NiRuP₆ (C2/m)
functional: r²SCAN
shear modulus μ: 104 GPa
Young modulus: 253 GPa
Poisson's ratio ν: 0.22
volumetric mass density: 4.63 g/cc
modulus of hydrostatic compression: 149 GPa
A^U: 0.02

C₈H₁₀KNO₆S (P1̄)
functional: r²SCAN+rVV10
shear modulus μ: 7.5 GPa
Young modulus: 19.8 GPa
Poisson's ratio ν: 0.33
volumetric mass density: 1.77 g/cc
modulus of hydrostatic compression: 18.4 GPa
A^U: 1.4

ZrNbRh₆ (P6₃/mmc)
functional: r²SCAN
shear modulus μ: 129 GPa
Young modulus: 330 GPa
Poisson's ratio ν: 0.28
volumetric mass density: 11.2 g/cc
modulus of hydrostatic compression: 252 GPa
A^U: 0.10

BaPtBiSb (Cmcm)
functional: r²SCAN+rVV10
shear modulus μ: 24.0 GPa
Young modulus: 63.9 GPa
Poisson's ratio ν: 0.33
volumetric mass density: 9.45 g/cc
modulus of hydrostatic compression: 62.1 GPa
A^U: 0.16

Sr₂Bi₂O₅ (Pnma)
functional: r²SCAN
shear modulus μ: 28.4 GPa
Young modulus: 71.6 GPa
Poisson's ratio ν: 0.26
volumetric mass density: 6.55 g/cc
modulus of hydrostatic compression: 46.5 GPa
A^U: 0.58
expt.: Sr2Bi2O5 (phase not stated): density = 6.628 g/cm³ (from XRD lattice parameters)

triclinic H₃BO₃
functional: r²SCAN+rVV10
shear modulus μ: 10.3 GPa
Young modulus: 26.2 GPa
Poisson's ratio ν: 0.28
volumetric mass density: 1.69 g/cc
modulus of hydrostatic compression: 14.5 GPa
A^U: 5.8
expt.: density = 1.48 g/cm³ (sassolite, 293 K)

BaAgSbSe₃ (P2₁/m)
functional: r²SCAN+rVV10
shear modulus μ: 17.6 GPa
Young modulus: 45.7 GPa
Poisson's ratio ν: 0.30
volumetric mass density: 6.05 g/cc
modulus of hydrostatic compression: 34.2 GPa
A^U: 2.9

K₃CeBi₃Se₈ (R3̄m)
functional: r²SCAN+rVV10
shear modulus μ: 19.1 GPa
Young modulus: 47.9 GPa
Poisson's ratio ν: 0.25
volumetric mass density: 5.29 g/cc
modulus of hydrostatic compression: 31.5 GPa
A^U: 0.94

SrTi₂Nb₂O₆ (P4/mmm)
functional: r²SCAN+U
shear modulus μ: 103 GPa
Young modulus: 263 GPa
Poisson's ratio ν: 0.28
volumetric mass density: 5.74 g/cc
modulus of hydrostatic compression: 194 GPa
A^U: 0.43

CaYCu₄ (Immm)
functional: r²SCAN
shear modulus μ: 20.4 GPa
Young modulus: 55.9 GPa
Poisson's ratio ν: 0.37
volumetric mass density: 5.65 g/cc
modulus of hydrostatic compression: 68.5 GPa
A^U: 0.30

Co₇Ge₃ (C2/m)
functional: r²SCAN
shear modulus μ: 73.0 GPa
Young modulus: 194 GPa
Poisson's ratio ν: 0.33
volumetric mass density: 9.09 g/cc
modulus of hydrostatic compression: 190 GPa
A^U: 0.84

(C6H8N2)(C6Br2F4) (P-1)
functional: r²SCAN+rVV10
shear modulus μ: 5.7 GPa
Young modulus: 15.0 GPa
Poisson's ratio ν: 0.32
volumetric mass density: 2.14 g/cc
modulus of hydrostatic compression: 12.7 GPa
A^U: 8.0